First-principles data

At the r2SCAN level, Pa4CrO10 in P-1 shows a volume of 13.1 Å³ per atom. At the r2SCAN+rVV10 shifted to the HSE06 gap level, Tl2PuSbTe4 in P2/m shows a refractive index at long wavelengths of 3.74, an electronic permittivity of 14.0, a refractive index at 589 nm of 5.09, a birefringence at long wavelengths of 0.145, a birefringence at 589 nm of 0.441 and an onset of direct absorption at 1 per μm of 1.56 eV. At the r2SCAN+rVV10 level, SnKI2Br in P21/m shows a field gradient Vzz (K) of -0.75 ×10²¹ V/m², a field gradient's asymmetry (K) of 0.09, a quadrupole coupling size (K) of 1.09 MHz, a highest NQR line (K) of 0.546 MHz, a field gradient Vzz (Sn) of -6.57 ×10²¹ V/m² and a field gradient's asymmetry (Sn) of 0.06. According to GW (G0W0 from r2SCAN), thortveitite-type magnesium diarsenate has a computed band gap of 6.87 eV. At the r2SCAN level, SnVNbTi in F-43m shows a states at the Fermi level of 0.076 per eV per atom. At the r2SCAN+rVV10 level, Ca3K2Br8 in C2/m shows a volume of 35.7 Å³ per atom. At the r2SCAN+U level, vanadium(III) oxyfluoride in Pnma shows a Curie temperature of 32 K, a mean field temperature of 65 K, a Curie Weiss temperature of 65 K and a magnon bandwidth of 33 meV. In experiments on VOF (rutile, P42/mnm), the Curie-Weiss temperature is -10 K. At the HSE06 level, Pt3Ni in Pmm2 shows a computed band gap of 0.00 eV. According to r2SCAN, RuCr4W in F-43m has an absorption of a small sphere in water (400 to 700 nm) of 9.2 μm²/μm³ and an absorption of a small sphere in water (700 to 1350 nm) of 2.4 μm²/μm³. At the r2SCAN level, La3Sr3Si4 in Amm2 (remark: metallic, and in good metals electrons carry most of the heat) shows a bulk over shear modulus of 1.49, a longitudinal sound speed of 4.52 km/s, a transverse sound speed of 2.69 km/s, a mean sound speed of 2.98 km/s, a Debye temperature of 286 K and a minimum lattice thermal conductivity of 0.57 W/(m K). At the r2SCAN+rVV10 level, ordered CaSe0.75S0.25 in P2/c shows an electron density of states mass of 1.0 m_e, an effective density of conduction states at 300 K of 2.6e+19 per cm³, a distance to the next conduction band of 0.00 eV, a hole mass of 0.79 m_e, a hole density of states mass of 1.2 m_e and an effective density of valence states at 300 K of 3.1e+19 per cm³. At the r2SCAN+U level, Y3Ti4O12 in Pnma shows a hole mass (along a) of 29 m_e and a hole mass (along c) of 38 m_e. According to r2SCAN+rVV10, NaClO2·3H2O in P-1 has a mean electron effective mass of 2.40 electron masses. According to r2SCAN+rVV10, Y2InCl7 in Pnma has an electrons per atom (filled shells, Y 4d) of 1.6, an electrons per atom (filled shells, In 5s) of 2.0, a band centre from the valence band top (filled shells, In 5s) of -1.34 eV, an electrons per atom (filled shells, In 5p) of 0.6, an electrons per atom (filled shells, Cl 3p) of 5.4 and a band centre from the valence band top (filled shells, Cl 3p) of -2.10 eV. At the r2SCAN+rVV10 level, CePI in C2/m shows a sizes of spin moments (with spin-orbit coupling, Ce) of 0.98 μB. At the r2SCAN+U level, SnMnCs2O4 in I-4 shows a nearest neighbours (Sn–O) of 1.96 Å, a nearest neighbours (Mn–O) of 2.04 Å and a nearest neighbours (Cs–O) of 3.03 Å. According to r2SCAN+rVV10, Bi10Te3 in R-3m has a mean Bader charge (Bi) of 0.16 e and a mean Bader charge (Te) of -0.54 e. According to r2SCAN+U, WKF6 in P-1 has an energy above hull of 0.0 meV/atom and a density of 4.70 g/cm³. At the r2SCAN level, Co2Eu2GeC in Immm shows a volume of 18.3 Å³ per atom. According to r2SCAN, Ru-99 Mossbauer data on Ru2ScSiC in Cmcm has an isomer shift against Ru metal (Ru) of -0.10 mm/s, a quadrupole coupling (Ru) of -0.69 mm/s, a field gradient Vzz (Ru) of -8.94 ×10²¹ V/m² and a field gradient's asymmetry (Ru) of 0.42. At the r2SCAN+rVV10 level, FeBa2S3 in Pnma shows a formation energy of -1.84 eV per atom. According to r2SCAN, La4Cu3Ge in Pmm2 has an electrons per atom (filled shells, Ge 4s) of 1.4, a band centre from the Fermi level (filled shells, Ge 4s) of -8.19 eV, an electrons per atom (filled shells, Ge 4p) of 3.0 and a band centre from the Fermi level (filled shells, Ge 4p) of -1.92 eV. According to r2SCAN, Ga3Pt4La2As in P-4m2 has a unscreened plasma energy of free electrons of 4.06 eV, a least unscreened plasma energy over polarisations of 1.75 eV, a lowest plasmon of 12.67 eV, a plasmonic quality −ε1/ε2 at 633 nm of 0.28, a sunlight absorbed by an opaque piece of 40 % and a daylight through a 10 nm film of 32 %. According to r2SCAN+U shifted to the HSE06 gap, Ti5Ba2O9 in Pmm2 has a computed onset above band gap of 0.28 eV, an onset of direct absorption at 10 per μm of 0.93 eV, a direct absorption at 589 nm of 23 per μm and an efficiency of an ideal solar cell 0.5 μm thick by direct absorption of 7.2 %. According to r2SCAN, Mg2KCs3F9 in P-3m1 has a volume of 16.9 Å³ per atom. At the r2SCAN+rVV10 level, PbSeHBr in C2/m shows a band centre from the valence band top (filled shells, Se 4p) of -2.22 eV, an electrons per atom (filled shells, Br 4p) of 5.4 and a band centre from the valence band top (filled shells, Br 4p) of -2.20 eV. According to r2SCAN shifted to the HSE06 gap, MgMnSe2 in P4/mmm has a computed onset above band gap of 0.48 eV, an onset of direct absorption at 10 per μm of 3.38 eV, a direct absorption at 589 nm of 0.00 per μm and an efficiency of an ideal solar cell 0.5 μm thick by direct absorption of 5.4 %. According to r2SCAN, Ba2CuZn3 in Fmmm has a field gradient Vzz (Cu) of 5.09 ×10²¹ V/m², a field gradient's asymmetry (Cu) of 0.09, a quadrupole coupling size (Cu) of 27.1 MHz and a highest NQR line (Cu) of 13.6 MHz. According to r2SCAN, TiSc6S8 in Fm-3m has a log moment slope with log volume of 0.33 and a hydrostatic bulk modulus of 95.0 GPa. According to r2SCAN+U, BiMnO3 in C2/c has a gap slope with pressure of -59.9 meV/GPa, a computed gap slope with log volume of 6.06 eV, a computed least direct gap slope with log volume of 5.71 eV, a log moment slope with log volume of 0.14 and a hydrostatic bulk modulus of 101 GPa. At the r2SCAN+rVV10 level, PdCoTe4 in C2/m shows an interband ε2 (0.5 eV) of 49, an interband ε2 (0.75 eV) of 44, an interband ε2 (1 eV) of 36, an interband ε2 (1.25 eV) of 32, an interband ε2 (1.5 eV) of 30 and an interband ε2 (2 eV) of 23. At the r2SCAN level, TiNbZn in P4/nmm shows a states at the Fermi level per eV per atom of its element (Ti 3d) of 0.97, a states at the Fermi level per eV per atom of its element (Nb 4d) of 0.69 and a states at the Fermi level per eV per atom of its element (Zn 3d) of 0.009.